DFT results

BaAg2ZnSn [Imm2] / r²SCAN / volume per atom: 24.9 Å3/atom
LaPt [Cmcm] / r²SCAN / volume per atom: 25.3 Å3/atom
Cs4CuGe2O7 [No. 2] / r²SCAN+U / volume per atom: 22.1 Å3/atom
Y2FePt3Ge4 [No. 115] / r²SCAN / volume per atom: 18.1 Å3/atom
Hf3Sn [P63/mmc] / r²SCAN / volume per atom: 21.5 Å3/atom
Y5Rh2Au2 [No. 64] / r²SCAN / volume per atom: 23.7 Å3/atom
Y6CoIn2 [No. 44] / r²SCAN / volume per atom: 27.6 Å3/atom
TiRh5Zn2 [I4/mmm] / r²SCAN / volume per atom: 13.7 Å3/atom